Formula, Symmetry, Method, Remark, Alloy formation enthalpy from the F-43m parent compounds InP and BP [meV/atom]
InBP2, P-4m2, DFT-PBE, doubtful: the cell and its end members may not have kept one structure, 393.0